[GFN1-xTB (tight binding)] GeSi₄Sn (space group Imm2, orthorhombic): volume per atom = 23.9 A^3/atom